DFT results

formula & case & theory & remark & Bader charge of In (ground state) [e] & Bader charge of In (with the core hole, counting its charge) [e] & adsorbate's gain of Bader electrons with the core hole (which overstates the charge transfer) \\
\hline
Cu(111) (clean surface) & In atom (in C2H6In; bonded to 2 C, and to 3 Cu of the surface) of the adsorbed product of the step InMe3 → InMe2* + Me*, coverage = 1.14/nm2 & r²SCAN on r²SCAN+rVV10 geometries & the product may have lower forms & 0.90 & 0.94 & 0.93 \\